First-principles data

Br6Cs2PbSn (space group Fm-3m), +1.6% uniaxial strain along [001], other dimensions held
functional: MACE-MPA-0+D3(BJ) (machine-learned potential)
strain-induced change in total energy: 1.454 meV/atom
stress along the uniaxial loading direction (positive for tension): 0.699 GPa

Ag3Ga3TaY (space group P-4m2), +1.5% biaxial strain in the (110) plane, other dimensions held
functional: PBEsol
strain-induced change in total energy: 5.529 meV/atom
⟨σ_∥⟩ (tension positive): 3.324 GPa

CoO2Pt (space group R-3m), -1.5% biaxial strain in the (0001) plane
functional: PET-MAD-S 1.6 (machine-learned potential)
strain-induced change in total energy: 7.598 meV/atom
⟨σ_∥⟩ (tension positive): -7.886 GPa

CuInO2 (space group R3m), -1.5% uniaxial strain along [11-20]
functional: PET-OMAD-S (machine-learned potential)
strain-induced change in total energy: 0.193 meV/atom
stress along the uniaxial loading direction (positive for tension): -0.241 GPa

Al6AsP2Sb3 (space group Cm), -0.8% uniaxial strain along [001]
functional: PBE+D3(BJ)
remark: doubtful: it includes the strain energy of another functional's geometry
strain-induced change in total energy: -0.761 meV/atom

CSi (space group R-3m), +1.6% uniaxial strain along [11-20]
functional: GFN1-xTB (tight binding)
strain-induced change in total energy: 2.972 meV/atom
stress along the uniaxial loading direction (positive for tension): 5.088 GPa

KNaMgF4 (space group I4mm), -2.4% biaxial strain in the (001) plane
functional: PBEsol
strain-induced change in total energy: 6.915 meV/atom
⟨σ_∥⟩ (tension positive): -3.191 GPa

ClCuGaP (space group R3m), +3% uniaxial strain along [0001]
functional: PET-MAD-S 1.6 (machine-learned potential)
strain-induced change in total energy: 5.621 meV/atom
stress along the uniaxial loading direction (positive for tension): 3.019 GPa

AlBiInP (space group R3m), -1.5% biaxial strain in the (0001) plane
functional: MACE-MPA-0 (machine-learned potential)
strain-induced change in total energy: 3.788 meV/atom
⟨σ_∥⟩ (tension positive): -1.385 GPa

anatase (O2Ti), -3% biaxial strain in the (110) plane
functional: PET-OMat-S (machine-learned potential)
strain-induced change in total energy: 14.11 meV/atom
⟨σ_∥⟩ (tension positive): -6.589 GPa

ordered Hf0.5Zr0.5GeO4 (space group I-4), -1.5% uniaxial strain along [110]
functional: MACE-MPA-0 (machine-learned potential)
strain-induced change in total energy: 2.066 meV/atom
stress along the uniaxial loading direction (positive for tension): -4.052 GPa

tetragonal O2Zr, +1% uniaxial strain along [110]
functional: PBEsol
strain-induced change in total energy: 1.353 meV/atom
stress along the uniaxial loading direction (positive for tension): 4.205 GPa

Ba2O6TaTi (space group P4/mmm), -3% biaxial strain in the (110) plane
functional: PBEsol
remark: doubtful
strain-induced change in total energy: 31.16 meV/atom

Hf2ZrNbO8 (space group Pmm2), +0.75% uniaxial strain along [100]
functional: SevenNet-l3i5 (machine-learned potential)
strain-induced change in total energy: 0.374 meV/atom
stress along the uniaxial loading direction (positive for tension): 1.407 GPa

Al3Mo (space group I4/mmm), +1.6% uniaxial strain along [110], other dimensions held
functional: EAM (force field)
remark: doubtful: it relaxed to a cell whose proportions differ from the given one's by over 8%
strain-induced change in total energy: 1.066 meV/atom
stress along the uniaxial loading direction (positive for tension): 1.171 GPa

NbO8TiV2 (space group Pmmm), -0.8% uniaxial strain along [100]
functional: SevenNet-l3i5 (machine-learned potential)
strain-induced change in total energy: 0.530 meV/atom
stress along the uniaxial loading direction (positive for tension): -1.884 GPa

SbSBr (space group Pnma), -2% biaxial strain in the (010) plane
functional: PET-OMAD-S+D3(BJ) (machine-learned potential)
strain-induced change in total energy: 3.257 meV/atom
⟨σ_∥⟩ (tension positive): -1.111 GPa

defect chalcopyrite Al2CdTe4 (space group I-4), +1% uniaxial strain along [100]
functional: MACE-MPA-0 (machine-learned potential)
strain-induced change in total energy: 0.287 meV/atom
stress along the uniaxial loading direction (positive for tension): 0.269 GPa

Al2LuO6Y (space group P-3m1), +2% biaxial strain in the (10-10) plane
functional: MACE-MPA-0 (machine-learned potential)
strain-induced change in total energy: 7.463 meV/atom
⟨σ_∥⟩ (tension positive): 5.038 GPa

ordered Hf0.75Zr0.25O2 (space group Amm2), +1.5% biaxial strain in the (010) plane
functional: PBEsol
strain-induced change in total energy: 4.147 meV/atom
⟨σ_∥⟩ (tension positive): 4.253 GPa

BaF4Zn (space group Cmc21), +1% uniaxial strain along [100], other dimensions held
functional: PBEsol
strain-induced change in total energy: 0.612 meV/atom
stress along the uniaxial loading direction (positive for tension): 1.320 GPa

Mg2O7Zn5 (space group R3m), +0.5% biaxial strain in the (10-10) plane
functional: rigid-ion Morse (force field)
strain-induced change in total energy: 0.312 meV/atom
⟨σ_∥⟩ (tension positive): 0.844 GPa

GeO3Pb (space group Cm), +2% uniaxial strain along [100], other dimensions held
functional: PBE
strain-induced change in total energy: 0.580 meV/atom
stress along the uniaxial loading direction (positive for tension): 0.551 GPa

GaInS3 (space group R32), +1.6% biaxial strain in the (0001) plane
functional: PBEsol
strain-induced change in total energy: 5.223 meV/atom
⟨σ_∥⟩ (tension positive): 2.645 GPa